We ran r²SCAN+U on CoV2O6 (cobalt(II) metavanadate) (space group P21/c, no. 14) and found that its elastic constant (C44) is 75.4 GPa, its elastic constant (C55) is 79.3 GPa, its elastic constant (C66) is 20.5 GPa, its elastic constant (C15) is -7.5 GPa, its elastic constant (C25) is -11.2 GPa and its elastic constant (C35) is -6.1 GPa.
We ran r²SCAN+U on VWO4 (space group P-1, no. 2) and found that its elastic constant (C11) is 291 GPa, its elastic constant (C12) is 172 GPa, its elastic constant (C13) is 182 GPa, its elastic constant (C22) is 365 GPa, its elastic constant (C23) is 141 GPa and its elastic constant (C33) is 345 GPa.
When CaYPt2 (space group P4/mmm) is calculated with DFT (r2SCAN), the elastic constant (C11) is 143 GPa, the elastic constant (C12) is 65.7 GPa, the elastic constant (C13) is 60.5 GPa, the elastic constant (C33) is 134 GPa, the elastic constant (C44) is 36.6 GPa and the elastic constant (C66) is 41.4 GPa.
We ran DFT (r2SCAN) on GaRuF6 (space group R-3, no. 148) and found that its elastic constant (C15) is -10.3 GPa.
When Pt9CuIn2 (space group P4/mmm, no. 123) is calculated with DFT (r2SCAN), the elastic constant (C11) is 278 GPa, the elastic constant (C12) is 204 GPa, the elastic constant (C13) is 198 GPa, the elastic constant (C33) is 282 GPa, the elastic constant (C44) is 79.4 GPa and the elastic constant (C66) is 81.7 GPa.
We ran DFT (r2SCAN) on YNi3Rh2 (space group Cmmm, no. 65) and found that its elastic constant (C11) is 299 GPa, its elastic constant (C12) is 131 GPa, its elastic constant (C13) is 125 GPa, its elastic constant (C22) is 279 GPa, its elastic constant (C23) is 117 GPa and its elastic constant (C33) is 335 GPa.
We ran DFT (r2SCAN) on La4RhAg (space group F-43m, no. 216) (remark: elastically unstable) and found that its elastic constant (C11) is 45.8 GPa, its elastic constant (C12) is 49.0 GPa and its elastic constant (C44) is 11.2 GPa.
We ran DFT (r2SCAN) on Sr2ScF7 (space group P21/c) and found that its elastic constant (C44) is 40.6 GPa, its elastic constant (C55) is 44.6 GPa, its elastic constant (C66) is 43.7 GPa, its elastic constant (C15) is -2.0 GPa, its elastic constant (C25) is -1.7 GPa and its elastic constant (C35) is 2.8 GPa.
When Fe2NbSn (space group Fm-3m, no. 225) is calculated with DFT (r2SCAN), the elastic constant (C11) is 235 GPa, the elastic constant (C12) is 110 GPa and the elastic constant (C44) is 103 GPa.
We ran DFT (r2SCAN) on MgNbPd4 (space group C2/m) and found that its elastic constant (C44) is 74.2 GPa, its elastic constant (C55) is 53.4 GPa, its elastic constant (C66) is 44.2 GPa, its elastic constant (C15) is -18.1 GPa, its elastic constant (C25) is -16.0 GPa and its elastic constant (C35) is 34.0 GPa.
When Ca2MnCrN4 (space group Pmmn, no. 59) is calculated with DFT (r2SCAN) (remark: elastically unstable), the elastic constant (C44) is -28.3 GPa, the elastic constant (C55) is 34.0 GPa and the elastic constant (C66) is 70.0 GPa.
We ran DFT (r2SCAN) on half-Heusler HfRhSb and found that its elastic constant (C11) is 241 GPa, its elastic constant (C12) is 112 GPa and its elastic constant (C44) is 75.3 GPa.
When Ti2Mn4Ga3 (space group C2/m, no. 12) is calculated with DFT (r2SCAN), the elastic constant (C11) is 136 GPa, the elastic constant (C12) is 74.6 GPa, the elastic constant (C13) is 37.1 GPa, the elastic constant (C22) is 128 GPa, the elastic constant (C23) is 74.9 GPa and the elastic constant (C33) is 195 GPa.
When HfNiCu (space group Cmcm, no. 63) is calculated with DFT (r2SCAN), the elastic constant (C11) is 237 GPa, the elastic constant (C12) is 139 GPa, the elastic constant (C13) is 130 GPa, the elastic constant (C22) is 246 GPa, the elastic constant (C23) is 122 GPa and the elastic constant (C33) is 257 GPa.
When Gd3YO6 (space group R-3, no. 148) is calculated with DFT (r2SCAN), the elastic constant (C15) is 5.2 GPa.
When AgTeS2 (space group Pmn21, no. 31) is calculated with r²SCAN+rVV10, the elastic constant (C44) is 26.9 GPa, the elastic constant (C55) is 14.7 GPa and the elastic constant (C66) is 5.0 GPa.